DFT results

Compound  Space group  System  Functional  Remark  Result  experiment
SrLaCo  Cmcm  -  DFT-PBEsol  -  density of states within about 0.2 eV of the Fermi level 0.976 states/eV per atom  -
HfVGe  P4/nmm  (100) slab, 3.7 Å film  hybrid DFT (HSE06)  -  density of states within about 0.2 eV of the Fermi level 0.564 states/eV per atom  -
WCu4Al3  P4/mmm  (110) surface, 5.8 Å film  HSEsol  -  density of states within about 0.2 eV of the Fermi level 0.264 states/eV per atom  -
MgSc2Co  P4/mmm  (110) slab, 4.4 Å film  WC  -  density of states within about 0.2 eV of the Fermi level 1.084 states/eV per atom; largest spin moment on one atom 0.000 μB  -
Au4CuGa  -  (010) film, about 11 Å thick ({001} on the underlying tetragonal axes), with Pt for the outermost Au  HSEsol  -  density of states within about 0.2 eV of the Fermi level 0.281 states/eV per atom  -
Sr2Pt2In  C2/c  (100) surface, 9.9 Å film  r2SCAN+D3(BJ)-ATM  -  density of states within about 0.2 eV of the Fermi level 0.490 states/eV per atom  -
TaSn2  P6222  (0001) surface, 12.3 Å film  optPBE-vdW  -  density of states within about 0.2 eV of the Fermi level 0.900 states/eV per atom  -
Nb2SC MAX phase  -  -  DFT (r2SCAN)  -  density of states within about 0.2 eV of the Fermi level 0.424 states/eV per atom  -
USbSe  P4/nmm  -  DFT-PBEsol  -  density of states within about 0.2 eV of the Fermi level 2.054 states/eV per atom; spin polarisation near the Fermi level 86.54 %; largest spin moment on one atom 2.233 μB  ordered moment = 1.5 μB (ZrSiS type, for U)
MnCo  Pmma  (100) slab, 5.8 Å film  DFT (r2SCAN)  -  density of states within about 0.2 eV of the Fermi level 0.626 states/eV per atom; spin polarisation near the Fermi level -48.52 %; largest spin moment on one atom 3.843 μB  -
molybdenum diarsenide  C2/m  (010) slab, 6.6 Å film  hybrid DFT (HSE06)  -  density of states within about 0.2 eV of the Fermi level 0.460 states/eV per atom  -
MgZrSb2  P-3m1  (10-10) slab, 10.6 Å film  DFT (LDA)  -  density of states within about 0.2 eV of the Fermi level 0.367 states/eV per atom  -
Heusler YAu2In  -  (110) slab, 7.3 Å film  DFT (r2SCAN)  -  density of states within about 0.2 eV of the Fermi level 0.459 states/eV per atom  -
Cu5Zn2Al  -  (100) film, about 7 Å thick ({110} on the underlying tetragonal axes), with Ga for the outermost Al  HISS  doubtful  density of states within about 0.2 eV of the Fermi level 0.282 states/eV per atom  -
Sc5Pd4Zn  P4/mmm  (101) surface, 9.6 Å film  DFT-PBEsol  -  density of states within about 0.2 eV of the Fermi level 0.845 states/eV per atom  -
Zr5Ag  P4/mmm  -  hybrid DFT (HSE06)  -  density of states within about 0.2 eV of the Fermi level 0.857 states/eV per atom  -